Simulation summary

α-cristobalite SiO2(101) with 4.9 F per nm², ligand transfer F* + B(CH3)3 → CH3* + BF(CH3)2, which hands CH3 to a top Si atom (originally bonded to 3 O and 1 F), 1.63 nm² cell by r2SCAN+rVV10 → q_Bader(Si, reacting atom) at the TS 3.31 e, q_Bader(F, reacting atom) at the TS -0.89 e, q_Bader(B, reacting atom) at the TS 2.09 e, q_Bader(C, reacting atom) at the TS -0.85 e
isolated Ta(ads) on biaxially strained Cu(111) (ε = −3%, compressive) by r2SCAN+rVV10 → d_min(adatom–Cu) at the lowest-energy adsorption site 2.38 Å, zad − z_top(clean) at the lowest-energy site 1.83 Å, Bader charge in the ground-state adsorption site 0.70 e, adatom local spin magnetic moment, magnitude, by Hirshfeld analysis at the energetically most favourable site 1.88 μ_B
cubic Y₂O₃, defect pair of N at the O position and Ca at the Y position (N(O)–Ca(Y)), charge -1, spin 1/2, on the Y site with 6 O at a mean 2.28 Å, about C1 symmetry, nucleus: Ca with 5 O at 2.29 to 2.41 Å and 1 N at 2.51 Å, part of the defect, 2.51 Å from the atom with the most spin by PBEsol on HSE06 geometries → ⁴³Ca nuclear quadrupole coupling constant 1.99 MHz, integrated spin magnetization in the atom's Voronoi volume 0.032 electrons
zinc-blende GaP, P-site vacancy (V(P)), net spin 1 μB at charge +2 and 0 μB at charge +1 by DD-r2SCAN (remark: one charge is never the lowest (negative U); such barriers missed their lab check, and real ones can be far lower) → classical barrier for hole capture at charge state +1 (configuration-coordinate diagram) 0.11 eV